Calculated properties

clean Si(001)-(2×1) with its surface layer replaced by Ge, reaction Ga (adatom) + Ge (top layer) → Ga (top layer) + Ge (adatom) (incorporation of an adatom), 2.36 nm² supercell | r2SCAN+rVV10 | ⟨r⟩ of the Ga–host bonds with Ga in the adatom position: 2.56 angstrom | mean bond length ⟨d(Ga–host)⟩ for Ga in the first surface layer: 2.40 angstrom
third transition state in the aqueous cleavage of the Si-O bond of SiH(OH)2-OSiH3 (a cluster model of hydrogen silsesquioxane) by water (helped by H3PO4), 3 further explicit waters, etchant at 1 mol/L, associative path; at this point: Si-O breaks and H transfer | ωB97M-V/SMD//B3LYP-D4 | Si-O WBO (bond to leaving group): 0.40 | intrinsic atomic orbital (IAO) charge on the Si center: 1.63 e | q_IAO(leaving O): -0.94 e
second intermediate in the aqueous cleavage of the Si-O bond of Si(OSiH3)2(OH)-OSiH3 (a cluster model of SiO2) by water (helped by H2PO4⁻), 3 further explicit waters, etchant at 1 mol/L, associative path; at this point: adduct | B3LYP-D4/C-PCM | Si–O distance to the leaving group: 1.806 angstrom
α-cristobalite SiO2(101) with 4.9 single silanols per nm², surface O atom (bonded to Si, and to La of the adsorbate; level with the adsorbate-free surface's top heavy atom) beside the adsorbed product of the step La-O-H* + HfCl4 → La-O-HfCl3* + HCl (earlier: LaCp3 binds at O-H and loses Cp as CpH, then H2O replaces the grafted group's Cp with OH, releasing CpH (twice)), coverage 0.61 per nm² | r2SCAN on r2SCAN+rVV10 geometries (remark: the product may have lower forms) | Bader charge on O in the ground state: -1.52 e | Bader atomic charge q(O) in the core-hole final state, hole charge counted: -0.85 e
gas-phase reaction Nb(OtBu)5 + H2O → Nb(OH)(OtBu)4 + tBuOH | r2SCAN-D4//PBE0-D3(BJ) (remark: not checked against measurements) | 298 K reaction enthalpy: -3.1 kJ/mol
the gas-phase dissociation CHFI2 → CFI2 + H | r2SCAN-D4//ωB97X-D3(BJ) (remark: not checked against measurements) | D_0: 3.76 eV
non-crystalline InGaZnO₄, Zn atom (bonded to 4 O; 3.42 Å from the defect) at an O vacancy holding one H (charge +1; as H on metal; the missing O was bonded to 2 In, 1 Ga and 1 Zn; nearest metals Ga at 2.0 Å, In at 2.3 Å, Zn at 2.3 Å, In at 2.4 Å and Zn at 3.3 Å) | r²SCAN (remark: such values missed their lab check; a learned potential made the glass) | ⁶⁷Zn NQCC (C_Q): 20.2 MHz | ηQ: 0.50
reconstructed fluorinated rutile TiO₂(110) surface with terminal and bridging F, after adsorption of 0.9 HF/nm², 1.15 nm² supercell | r2SCAN+rVV10 (remark: from a provisional projection; sensitive to the slab's thickness) | initial-state average ICOHP of the back bonds to Ti left unbroken, for surface O that gains 1 added H neighbors: -6.20 eV | ⟨ICOHP⟩ of intact O–Ti backbonds, after modification, surface O with 1 added H: -3.78 eV
an isolated pair of neutral C and Se atoms, lowest electronic state found, classical scattering by the repulsive part of the potential, C striking Se at rest, by laboratory energy | scalar-relativistic r2SCAN (remark: not checked against measurements) | nuclear stopping cross section per target atom at a projectile energy of 115 eV: 62.3 eV Å² | nuclear stopping cross section per target atom at a projectile energy of 346 eV: 104 eV Å² | nuclear stopping cross section per target atom at a projectile energy of 1152 eV: 157 eV Å² | nuclear stopping cross section per target atom at a projectile energy of 3456 eV: 198 eV Å²
an O vacancy with added N near the interface of amorphous Al2O3 on amorphous In3GaZn2O8, 0.4 Å into the amorphous Al2O3 from interface 1 | HSE (remark: one site in one model) | total spin magnetization in charge state 0: 1 μ_B | nearest-neighbour distance of the N atom (N–Al), q = 0: 1.84 angstrom | IAO charge of the N atom, charge state 0: -0.78 e | largest Hirshfeld atomic magnetic moment, on N, in charge state 0: 0.72 μ_B
Si dangling bond (backed by three O) with added SH near the interface of SiO2 on the polar faces of 4H-SiC, 4.6 Å into a-SiO₂ from interface 1, SiO₂/4H-SiC(0001) (Si face) | r²SCAN (remark: one site in one model; shallow levels aren't counted; a lower structure may be missing) | stable net charge throughout the forbidden gap of the 4H polytype of SiC: 0.00 e
SOCl₂ on hydroxylated monoclinic ZrO₂(1̄11) with 4.5 bridging OH per nm², not dissociated, surface concentration 0.75E14 cm-2 | rev-vdW-DF2//r2SCAN+rVV10 (remark: not checked against measurements; at best metastable, as a reacted form is lower in r2SCAN+rVV10) | E_ads (negative for stable adsorption): -0.81 eV
AuAl (P2₁/m), Al_Au–Au_i defect pair, minimum-energy arrangement from the configurations searched, β (deg) = 92 | RPBE + dilute-defect thermodynamics (remark: not checked against measurements) | apparent defect formation energy at 300 °C, stoichiometric composition: 1.73 eV | E_f^eff (300 °C, 0.2 at.% excess Al): 1.39 eV | E_f^eff (300 °C, 0.2 at.% excess Au): 2.29 eV
free pair of neutral sulfur and tin atoms, interaction energy as a fraction of the bare internuclear repulsion, lowest state identified | scalar-relativistic r2SCAN (remark: not checked against measurements) | screening function at an interatomic distance of 0.25 Å: 0.184 | screening function at an interatomic distance of 0.3 Å: 0.147 | screening function at an interatomic distance of 0.35 Å: 0.118 | screening function at an interatomic distance of 0.4 Å: 0.0947 | screening function at an interatomic distance of 0.45 Å: 0.0770 | screening function at an interatomic distance of 0.5 Å: 0.0636
gas-phase C⁺ formation via e⁻ + CN → N + C⁺ + 2e⁻, parent molecule: cyano radical | r2SCAN-D4//ωB97X-D3(BJ) (remark: not checked against measurements) | 0 K thermochemical limit for the reaction: 19.24 eV
surface reaction AlF(ads) + H(ads) → Al(ads) + HF(ads) on Rh(211) | optB88-vdW//rev-vdW-DF2 (remark: this method puts whole depositions too far uphill) | ΔE_rxn (species adsorbed separately): 1.91 eV
arsenic triselenide (C2/m), Cu substitutional on As (Cu_As), 4i Wyckoff site, 6 Se neighbours, mean distance 2.68 Å | r2SCAN+rVV10 with HSE06 band edges (remark: a charge may not be stable; a lower state may be missing; a further charge may be stable; this method missed its lab check) | lowest stable charge state: -4 e
zincite (zinc oxide), vacancy–H defect pair (v_Zn–Hᵢ), charge +1, spin 1, about Cs symmetry, nucleus: Zn with 4 O at 1.94 to 2.01 Å, 2.01 Å from the atom with the most spin, mean of 2 alike, the higher in isotropic coupling's size of 2 such | DD-PBE0 on HSE06 geometries (remark: the isotropic part lacks core polarization) | a_iso(⁶⁷Zn): -9.58 MHz | axial hyperfine parameter b(⁶⁷Zn) (where A∥ = a + 2b): -0.96 MHz
first intermediate in the aqueous oxidation of the Ge-Si bond of Ge(OSiH3)3-SiH3 (a cluster model of SiGe under its native oxide) by peracetic acid, 3 further explicit waters, etchant at 1 mol/L, multistep oxidation; at this point: with the bond whole | B3LYP-D4/C-PCM | Ge–Si distance to the leaving group: 2.829 angstrom
Si–O bond cleavage in Si(OSiH₃)(OH)₂-OSiH₃ (a cluster model of SiO₂) by HF in aqueous solution, 3 added explicit waters, c(etchant) = 1 mol/L, along the associative path | LC-ωPBE-D3(BJ)/SMD//B3LYP-D4 (remark: this method missed its lab check) | largest free energy barrier at 25 °C measured from the reactants or any preceding minimum: 57.2 kJ/mol | log10 of the Eyring rate constant per bond (s⁻¹) at 25 °C and 1 M etchant: 2.8
β-Ga2O3 (C2/m), C on O's site next to interstitial H, charge +3, at a 3-fold site of O, C1 but nearly Cs symmetry, local vibrational mode: the 2nd highest of 5, a bend or wag of H across its bond to C | r²SCAN | proportion of the vibrational mode's kinetic energy localised on the hydrogen of the defect: 0.82 | proportion of the vibrational mode's kinetic energy localised on the carbon of the defect: 0.14 | mode kinetic energy fraction on O at 1.46 Å from the defect's C: 0.02
[Ga(C₆H₄O₂)(H₂O)₄]⁺(aq), octahedral, singlet, ligand bound by 2 phenolic O; ligand, in any protonation state: catecholate | B3LYP-D4/C-PCM with no outer waters | distance from the most positive H to its bonded O atom: 0.973 angstrom | ZPE correction: 492.6 kJ/mol | coordination number of the Ga center: 6
formation of RuH(CH₂CHCHCH₂)(SiH₃)(CO)₂ from Ru(CH₂CHCHCH₂)(CO)₂ and SiH₄ by gas-phase oxidative addition | transition-state theory with Eckart tunneling on PBE0-D3(BJ)//ωB97X-D3(BJ) (remark: the same calculation in ωB97M-V missed its lab check on rates; in ωB97M-V at 300 °C it's limited by collisions, so only an upper bound; a far lower saddle may exist; overstated, as the saddle lies below the reactants; may be far slower at low pressure) | log10 rate constant (cm3 molecule-1 s-1, 100 °C, high-P limit): -9.4 | log10 rate constant (cm3 molecule-1 s-1, 200 °C, high-P limit): -9.3 | log10 rate constant (cm3 molecule-1 s-1, 300 °C, high-P limit): -9.3 | log10 rate constant (cm3 molecule-1 s-1, 400 °C, high-P limit): -9.3
Ga dangling bond back-bonded to three N atoms near the Al₂O₃/Al₀.₂₅Ga₀.₇₅N(0001) interface, 0.9 Å into the Al0.25Ga0.75N from interface 1, the Ga face, (0001), of Al0.25Ga0.75N against Al2O3, total charge 0, reaction: Ga• + NH3 → Ga-NH2 + H | LC-ωPBE (remark: one path at one site in one model; the released atom ends up bonded, not free; not checked against measurements) | activation energy of the reverse reaction: 0.44 eV